Computed values

[r²SCAN] wurtsalt ZnZrN₂, 2.5 GPa: relative change in volume ΔV/V_0 = -1.243 %
[HSE] MoSiGe (space group P3₂12), 6 GPa: relative change in volume ΔV/V_0 = -2.662 %
[r²SCAN] ordered Mg₀.₅Zn₀.₅O (space group R3m), 10 GPa: relative change in volume ΔV/V_0 = -6.110 %
[r²SCAN+D3(BJ)] 1T-NbTe2 (space group P-3m1), at 2 GPa: relative change in volume ΔV/V_0 = -5.001 %
[r²SCAN] TiNbAu (space group P4/nmm), 4 GPa: relative change in volume ΔV/V_0 = -2.361 %
[r²SCAN] Zn2SnSe4 (space group I-4), at 1.5 GPa: relative change in volume ΔV/V_0 = -3.436 %
[r²SCAN] Ta₄Nb₄NiPd₃ (space group I4mm), 1.5 GPa: relative change in volume ΔV/V_0 = -0.735 %
[r²SCAN] ordered AlP₀.₅As₀.₂₅Sb₀.₂₅ (space group R3m), 8 GPa: relative change in volume ΔV/V_0 = -8.467 %
[r²SCAN] ordered Cd₀.₅Zn₀.₅S (space group P-4m2), 1.5 GPa: relative change in volume ΔV/V_0 = -2.086 %
[r²SCAN] Mn (space group R-3m), 5 GPa: relative change in volume ΔV/V_0 = -1.550 %
[r²SCAN] AuCuCoSn (space group P3m1), 10 GPa: relative change in volume ΔV/V_0 = -7.062 %
[rev-vdW-DF2] rhombohedral WS₂, 1.5 GPa: relative change in volume ΔV/V_0 = -2.995 %
[GGA-PBEsol] Ba₂Cu₂CoO₂S₂ (space group I4/mmm), 3 GPa: relative change in volume ΔV/V_0 = -3.137 %
[r²SCAN] Ca₃La₂ (space group R-3m), 8 GPa: relative change in volume ΔV/V_0 = -23.62 %
[r²SCAN] CaSc₂ZrO₆ (space group R3), 7.5 GPa: relative change in volume ΔV/V_0 = -4.260 %
[HSE] LiInTe2 (space group P-3m1), at 4 GPa: relative change in volume ΔV/V_0 = -8.881 %